Simulation summary

Ti5Co4Al(110) surface [P4/mmm, tetragonal], 4.1 Å slab by DFT (PBEsol) → WF 4.08 eV